DFT results

We ran r2SCAN meta-GGA on MnCo3 in P4/mmm, no. 123 and found that its Vzz(Mn) is 0.58 ×10²¹ V/m², its electric field gradient asymmetry η at the manganese nucleus is 0.00, its magnitude of CQ(Mn) is 4.61 MHz and its Mn NQR frequency ν_NQR (highest line) is 1.38 MHz.
When MnF2 in Pbcn is calculated with GW (G0W0 from r2SCAN), the calculated VBM–CBM gap is 6.1 eV. Measurements on MnF2 (rutile, P42/mnm) find a band gap of 9.0 eV.
We ran r2SCAN meta-GGA on In5Ga4 in C2/m and found that its shortest Ga–Ga distance is 2.61 Å and its closest In–Ga contact distance is 2.88 Å.
We ran r2SCAN meta-GGA on YPt2Ge in Cmcm, no. 63 and found that its abs. cross section per particle volume (small sphere in water, 400–700 nm) is 12 μm²/μm³ and its abs. cross section per particle volume (small sphere in water, 700–1350 nm) is 5.5 μm²/μm³.
We ran r2SCAN+rVV10 on C12H22CaO14 in C2, no. 5 and found that its me* is 5.70 m₀.
When RbBaBiBr6 in P-31c, no. 163 is calculated with r2SCAN+rVV10, the average Rb Bader charge is 0.86 e, the average Ba Bader charge is 1.58 e, the average Bi Bader charge is 1.55 e and the average Br Bader charge is -0.66 e.
When ordered Mg2Sn0.5Ge0.5 in P4/mmm, no. 123 is calculated with r2SCAN meta-GGA, the cell volume per atom is 24 A^3/atom.
When Rb2NaTl3I6 in C2/m, no. 12 is calculated with r2SCAN+rVV10, the electron occupation of the 4p subshell per rubidium atom is 6.0, the Rb 4p-band center vs. VBM (occupied states) is -9.95 eV, the electron occupation of the 6s subshell per thallium atom is 2.0, the Tl 6s-band center vs. VBM (occupied states) is -3.80 eV, the electron occupation of the 6p subshell per thallium atom is 0.9 and the electron occupation of the 5p subshell per iodine atom is 5.5.
We ran r2SCAN meta-GGA on Nd3Ag4Sn4 in Immm, no. 71 and found that its optical dielectric constant (real part, 633 nm) is 6.8 and its imaginary part of the dielectric function at 633 nm is 18.
When Ca2ScZrBi4 in P2/m is calculated with r2SCAN+rVV10, the mean imaginary dielectric constant ε₂ due to interband transitions at wavelengths of 800 to 2500 nm is 18.
When SrLa2ZrO6 in R3, no. 146 is calculated with r2SCAN shifted to the HSE06 gap, the direct absorption onset at α = 1 μm⁻¹ is 5.98 eV, the calculated absorption onset energy minus bandgap is 0.31 eV, the direct absorption onset at α = 10 μm⁻¹ is 6.15 eV, the linear absorption coefficient (direct transitions, 589 nm) is 0.00 per μm and the ideal solar cell efficiency η (thickness L = 0.5 μm, direct absorption) is 0.0 %.
We ran HSE06 hybrid DFT on MoO2 in Fm-3m, no. 225 and found that its maximum absolute local magnetic moment on Mo (atomic-sphere integration) is 1.30 Bohr magnetons.
When PtS2O6F2 in P-3, no. 147 is calculated with r2SCAN+rVV10, the E_form is -1.2 eV atom⁻¹.
We ran r2SCAN+rVV10 on CuAlI2Cl2 in C2, no. 5 and found that its E_form is -1.0 eV atom⁻¹.
When Li2SrSnS4 in I-42m, no. 121 is calculated with r2SCAN meta-GGA, the in-plane electron effective mass m*ab is 0.80 m₀ and the me*[001] is 0.78 m₀.
When MgMn2S4 in P2/m, no. 10 is calculated with r2SCAN meta-GGA, the energy above hull (E_hull) is 77 meV atom⁻¹, the cohesive energy is 3.91 eV atom⁻¹ and the density is 3.34 g/cc.
When Ba2PtZn3Sn4 in P-4m2, no. 115 is calculated with r2SCAN meta-GGA, the electron occupation of the 5s subshell per tin atom is 1.7, the DOS-weighted average of E − EF over occupied Sn 5s states is -7.33 eV, the electron occupation of the 5p subshell per tin atom is 3.5 and the DOS-weighted average of E − EF over occupied Sn 5p states is -2.63 eV.
We ran r2SCAN+rVV10 on C10H24N2O4 in C2/m, no. 12 and found that its average C Bader charge is 0.40 e, its average H Bader charge is 0.15 e, its average O Bader charge is -1.28 e and its average N Bader charge is -1.17 e.
When SrZnF4 in P21/c, no. 14 is calculated with r2SCAN meta-GGA, the hole effective mass along c is 0.98 m₀ and the hole effective mass along [010] is 18 m₀.
When HoCu3Mn4O12 in Im-3 is calculated with r2SCAN+U, the magnetic moment at the copper sites with 4f moments omitted is -0.64 Bohr magnetons, the magnetic moment at the manganese sites with 4f moments omitted is 2.87 Bohr magnetons and the magnetic moment at the oxygen sites with 4f moments omitted is -0.10 Bohr magnetons.
When C4H12BKO12Sr in P1 is calculated with r2SCAN+rVV10, the electron occupation of the 3p subshell per potassium atom is 6.0, the K 3p-band center vs. VBM (occupied states) is -11.29 eV, the electron occupation of the 1s subshell per hydrogen atom is 0.4, the H 1s-band center vs. VBM (occupied states) is -6.50 eV, the electron occupation of the 2p subshell per boron atom is 1.1 and the B 2p-band center vs. VBM (occupied states) is -5.74 eV.
When Pb2SbI in R-3m, no. 166 is calculated with r2SCAN+rVV10, the average volume of lead atoms by Bader partitioning is 29.6 Å^3, the average volume of antimony atoms by Bader partitioning is 38.0 Å^3 and the average volume of iodine atoms by Bader partitioning is 45.1 Å^3.
We ran r2SCAN meta-GGA on Ti4C2BiS in P-6m2 and found that its electron occupation of the 3d subshell per titanium atom is 2.8, its DOS-weighted average of E − EF over occupied Ti 3d states is -2.85 eV, its electron occupation of the 2p subshell per carbon atom is 3.4, its DOS-weighted average of E − EF over occupied C 2p states is -3.68 eV, its electron occupation of the 6s subshell per bismuth atom is 1.8 and its DOS-weighted average of E − EF over occupied Bi 6s states is -11.96 eV.
We ran r2SCAN meta-GGA on Na4B2O5 in C2/c, no. 15 and found that its dE_g/dP is 109 meV/GPa, its calculated dE_g/d ln V is -5.68 eV, its calculated volume deformation potential of the minimum direct band gap is -5.79 eV and its K is 52.2 GPa.